Q: What does rev-vdW-DF2 give for orthorhombic Cu5Pt (Cmmm) (uniaxial [001] strain of +2%, laterally clamped)?
A: The density of states within about 0.2 eV of the Fermi energy is 0.324 states/eV per atom.

Q: What does MACE-MPA-0 (machine-learned potential) give for trigonal NiCo3Fe2 (P3m1) (ε_biax = +1.5% in the (11-20) plane)?
A: The strain energy per atom is 4.958 meV atom⁻¹ and the mean in-plane normal stress in the tension-positive convention is 4.606 GPa.

Task: estimate the DFT-PBE result for CdMnSe2 (R-3m).
Answer: ΔEf -0.42 eV atom⁻¹

Task: estimate the DFT-PBEsol result for tetragonal HgGeSeTe (P4/mmm).
Answer: computed energy gap 0.00 eV

Q: What does DFT-PBE give for rock-salt NbC (Fm-3m)?
A: The density of states within about 0.2 eV of the Fermi energy is 0.372 states/eV per atom.

Q: What does PET-OMAD-S (machine-learned potential) give for CdSnSbCl (Amm2)?
A: The ΔEf is -0.25 eV atom⁻¹.

Task: estimate the DFT-PBEsol result for rhombohedral GaInO3 (R32).
Answer: ΔEf -1.73 eV atom⁻¹

Q: What does DFT-PBEsol give for CuAu-ordered Ga2PAs (P-4m2)?
A: The volume per atom is 21.8 Å³ per atom.